the reaction CH3O* → CH3* + O* on Rh(100) by optB88-vdW//rev-vdW-DF2 (remark: not checked against measurements) → ΔrE for separately adsorbed species -0.10 eV
(101) face of α-cristobalite (SiO2) bearing 4.9 single silanols (≡Si–OH) per square nanometre, reaction O-GaMe2* + glycol → O-GaMe(OCH2CH2OH)* + CH4 (co-reactant's ligand exchange; following O-H* + GaMe3 → O-GaMe2* + CH4; the grafted Ga is bonded to one O and one OH of the surface), 1.63 nm² cell by HSE06-D3(BJ)//r²SCAN+rVV10 with a CCSD(T) cluster correction (remark: not checked against measurements) → overall reaction energy ΔE (isolated reactants → isolated products) -0.82 eV, energy of the adsorbed products relative to the separated reactants, prior to desorption -1.05 eV, energy required to desorb the gaseous product 0.23 eV